r2SCAN-D4/SMD//B3LYP-D4 gives the aqueous cleavage of the Si-O bond of Si(OH)3-OCH3 (a cluster model of deposited SiO2) by acid hydrolysis with H3O⁺ (3 further explicit waters, etchant at 1 mol/L, associative path) (remark: this method missed its lab check; the change with temperature is unreliable; probably too high, as the hydronium must stay beside the bond) a log10 of the Eyring rate constant per bond (s⁻¹) at 80 °C and 1 M etchant of 2.2 and a log10 of the Eyring rate constant per bond (s⁻¹) at 160 °C and 1 M etchant of 2.2.

r2SCAN with semicore states predicts that a Zn atom (bonded to 5 O at 2.02 to 2.10 Å) in a-InGaZnO4 obtained at a quenching rate of 3 K ps⁻¹ (defect-free, quenched sample 3) (remark: such values missed their lab check; a learned potential made the glass) has a ⁶⁷Zn NMR quadrupolar coupling parameter C_Q of 15.0 MHz.

transition-state theory on r2SCAN+rVV10 predicts that dimethylbis(methylcyclopentadienyl)hafnium adsorbed on a full inhibitor layer of acetic acid (bound by AcOH + NH2* → C2H3O2* + NH3; 4.3 per nm²), less one molecule per cell, on a-Si3N4 with an areal density of 4.3 per nm² for NH2 and 4.3 per nm² for NH (1.16 nm² cell, gas at 10 Pa) (remark: not checked against measurements; crowded by its periodic images; one patch of a glass that a learned potential made; the slab has a lower form; with estimated vibrations) has a lg θ_eq for molecular adsorption at 250 °C, with no reactions considered of -6.0.

PBE0-D3(BJ)//ωB97X-D3(BJ) predicts that the gas-phase dissociative ionization e⁻ + SiCl3(acac) → SiCl3⁺ + acac + 2 e⁻ (acac: acetylacetonato) (remark: not checked against measurements) has a thermodynamic threshold (T = 0 K) of 11.93 eV.

r²SCAN predicts that O interstitial in amorphous In-Ga-Zn-O (In:Ga:Zn = 2:3:1) (charge -1, with O bonded to Ga at 1.91 Å, Ga at 1.91 Å, In at 2.30 Å) (remark: a learned potential made the glass; a lower form of another sort isn't counted) has an AIM charge q(O) of that atom of -1.05 e.

HSE06 on r2SCAN+rVV10 geometries gives a 4-layer stack of MoS2 in AbA CaC AbA BcB stacking (sites lettered from the bottom, anions in capitals) (remark: not checked against measurements) a computed bandgap energy of 1.5 eV.

rev-vdW-DF2//r2SCAN+rVV10 gives initially clean RuAl(110) after adsorption of 16.0 N atoms per nm² (1.00 nm² cell) (remark: a rebuilt layer, which a real surface needn't reach; r2SCAN+rVV10 missed its lab check on level shifts; r2SCAN+rVV10's magnetism here may be an artefact) a surface work function of 3.81 eV and a work function shift with respect to the unmodified surface of -1.12 eV.

HSE06-D3(BJ)//r2SCAN+rVV10 predicts that the reaction AlCl3(g) → AlCl2* + Cl* (dissociative adsorption; AlCl2 goes to the Ga atom and Cl to the N atom) at two bonded surface atoms (bare Ga and bare N) on clean GaN (10-10) (1.32 nm² cell) (remark: r2SCAN+rVV10 missed its lab check on barriers) has an activation energy from the adsorbed state of 4.28 eV, a ΔE_TS with reactants at infinite separation as reference of 0.58 eV and an activation energy for the back reaction of 0.15 eV.

rev-vdW-DF2 predicts that layer of H adatoms on the (110) surface of IrAl with mixed Al-Ir termination (1.02 nm² cell) has a work function at a coverage of 1.0 per nm² of 5.19 eV, an adsorbate Bader charge, averaged over the adlayer, at 1.0 adsorbates/nm² of -0.11 e, a work function at a coverage of 3.9 per nm² of 5.05 eV, an adsorbate Bader charge, averaged over the adlayer, at 3.9 adsorbates/nm² of -0.12 e, a work function at a coverage of 5.9 per nm² of 5.11 eV and an adsorbate Bader charge, averaged over the adlayer, at 5.9 adsorbates/nm² of -0.14 e.

rev-vdW-DF2 predicts that the reaction Ni(dmap)2(g) + 1/2 Si2Cl6(g) → NiSi(s) + CH3N(CH3)CH2C(CH3)O(g) + CH3NCH2(g) + 3/2 C2H2(g) + 3 HCl(g) + H2O(g) (dmap: 1-dimethylamino-2-propoxide) (remark: this method missed its lab check, putting depositions too far uphill) has a ZPE-uncorrected reaction energy (electronic energies only) of 6.63 eV, a free energy of reaction, ΔG_r, at 200 °C and a partial pressure of 1 bar for each gas of 1.11 eV, a free energy of reaction, ΔG_r, at 300 °C and a partial pressure of 1 bar for each gas of 0.11 eV and a free energy of reaction, ΔG_r, at 400 °C and a partial pressure of 1 bar for each gas of -0.89 eV.

r²SCAN predicts that CoSi2 (Fm-3m) (fluorite-type structure, in shear on (001) along [110], other stresses relaxed) (remark: past the first instability in r2SCAN) has a Co-Si bond length (most elongated bond of this type) under a shear strain of 14% of 2.369 Å.

HSE06-D3(BJ)//r2SCAN+rVV10 gives the reaction Sr(acac)* + F* + Sn(acac)2(g) → Sr(acac)2* + SnF(acac)(g) at a top Sr atom (originally bonded to 7 F) on SrF2(111) (1.29 nm² cell) (remark: not checked against measurements; crowded by its periodic images) a reaction energy of the ligand uptake step of -0.04 eV.

ωB97M-V/SMD//B3LYP-D4 gives the first intermediate in the aqueous cleavage of the Si-N bond of Si(NH2)F2-NHSiH3 (a cluster model of silicon nitride) by F⁻ (3 further explicit waters, etchant at 1 mol/L, associative path; at this point: adduct) a Wiberg bond index of the Si–N bond to the leaving group of 0.76, an intrinsic atomic orbital (IAO) charge on the Si center of 1.88 e, a partial charge on the leaving nitrogen from intrinsic atomic orbital analysis of -1.19 e and a Si–O Wiberg index for the newly created bond of 0.44.

transition-state theory on HSE06-D3(BJ)//r2SCAN+rVV10 predicts that the reaction O-[C4H12NSi]* + Hf(NMe2)4 → O-Hf(NMe2)3* + [C4H12NSi]NMe2 (Hf(NMe2)4 = tetrakis(dimethylamido)hafnium) at a full inhibitor layer of bis(dimethylamino)dimethylsilane (bound by SiMe2(NMe2)2 + H* → SiC4H12N* + C2H7N; 0.7 per nm²) on methyl-terminated amorphous SiO2 with residual OH (2.8 Si-CH3 and 1.4 OH per nm²), a model of SiOCH (1.45 nm² cell, gas at 10 Pa) (remark: not checked against measurements; one patch of a glass that a learned potential made; the slab may have a lower form; with estimated vibrations) has a log10 of the site-normalised net rate (s⁻¹) at 150 °C, parallel reactions not considered of -23.2, a log10 of the site-normalised net rate (s⁻¹) at 250 °C, parallel reactions not considered of -19.8 and a log10 of the site-normalised net rate (s⁻¹) at 350 °C, parallel reactions not considered of -17.5.

LAK gives CaNiN (P42/mmc) (remark: not checked against measurements) a ρ₀λ product along a (constant mean free path approximation) of 9.39 ×10⁻¹⁶ Ω m², a ρ₀λ product along c (constant mean free path approximation) of 367 ×10⁻¹⁶ Ω m² and a (ρ₀λ)_avg, average over transport directions, constant mean free path of 13.9 ×10⁻¹⁶ Ω m².

scalar-relativistic PBE0 gives a neutral Rh atom interacting with a neutral I atom in vacuum (lowest electronic state found, head-on collision, by centre-of-mass energy) (remark: not checked against measurements) a r_min at 1 eV of 1.937 Å, a r_min at 3 eV of 1.856 Å, a r_min at 10 eV of 1.692 Å, a r_min at 30 eV of 1.484 Å, a r_min at 100 eV of 1.224 Å and a r_min at 300 eV of 0.975 Å.

r2SCAN + a Boltzmann size-effect model gives MnP-type RhSi ((110) top surface, current along [1-10], single crystal with fully diffuse surfaces) (remark: not checked against measurements; its bulk resistivity comes from a calculation that missed its lab check) a 295 K resistivity of a 5 nm-thick film of 328 micro-ohm cm, a 295 K resistivity of a 10 nm-thick film of 261 micro-ohm cm and a 295 K resistivity of a 20 nm-thick film of 226 micro-ohm cm.

PBE0-D3(BJ)//ωB97X-D3(BJ) gives the gas-phase dissociation GeH2(py) → GeH2 + pyridine (py: pyridine) (remark: not checked against measurements) a D_0 of 1.12 eV.

ωB97M-V/SMD//B3LYP-D4 predicts that the first transition state in the aqueous cleavage of the Si-O bond of Si(C3H7)(OH)2-OSiH3 (a cluster model of a low-k film or a silane's monolayer) by OH⁻ (3 further explicit waters, etchant at 1 mol/L, associative path; at this point: Si-O forms) has a Wiberg bond index of the Si–O bond to the leaving group of 0.62, an intrinsic atomic orbital (IAO) charge on the Si center of 1.78 e, a partial charge on the leaving oxygen from intrinsic atomic orbital analysis of -1.03 e and a bond order (Wiberg) of the nascent Si–O bond of 0.23.

r2SCAN ΔSCF on r2SCAN+rVV10 geometries predicts that a Ru atom (in C8H10O2Ru; bonded to 6 C, and to 3 Al of the surface) of the adsorbed product of the step Ru(dmbd)(CO)3 → Ru(dmbd)(CO)2* + CO* (dmbd = 2,3-dimethylbutadiene) on bare Al(111) surface (coverage 0.91 per nm²) (remark: its lab check passed, but had no case like this; its calibration, in a metal, may not carry over; the product may have lower forms; less sure for a transition metal in a compound) has a binding energy of the Ru 3d5/2 photoemission line (zero at the Fermi level, calibrated using one measured line) of 281.11 eV.

PBEsol gives a B_Ge center in Ge-I (charge -1) (remark: from a small supercell, whose images affect the defect strongly; the host's gap nearly or wholly closes in this functional) a B–Ge stretching force constant for the 4 nearest Ge neighbors of 5.6 eV/Å².

r2SCAN+rVV10 gives the reaction Hf(NMe2)4 → Hf(NMe2)3* + NMe2* (Hf(NMe2)4 = tetrakis(dimethylamido)hafnium) at a full inhibitor layer of 1-hexyne (bound by BuCCH → C6H9* + ½ H2; 6.1 per nm²), less one molecule per cell, on bare Cu(111) (1.48 nm² cell) (remark: not checked against measurements; a surface atom is drawn up, over an unknown barrier; from a constrained structure, not a true saddle; its electronic state is in doubt; the inhibitors move aside, over an unknown barrier) a ΔE‡ relative to the separated reactants of 3.62 eV and an activation barrier from the adsorbed state of 4.42 eV.

LC-ωPBE gives a Si dangling bond (backed by two Si and one O) near the interface of Al2O3 on Si(001) (0.6 Å into the Si from interface 2, the lower (001) face of Si against Al2O3, total charge 0, reaction: Si• + H2 → Si-H + H) (remark: one path at one site in one model; the released atom ends up bonded, not free; the same calculation in HSE06 missed its lab check) an energy barrier from the initial state to the transition state of 0.93 eV.

r²SCAN predicts that Al substituting for Ni at the Σ5 (310)[001] symmetric tilt grain boundary in fluorite NiSi2 (substituting on the most compressed Ni site, one solute atom per 0.92 nm²) (remark: not checked against measurements) has an E_seg vs. substitutional solute in bulk NiSi2 (E_seg < 0: segregation favored) of -0.04 eV.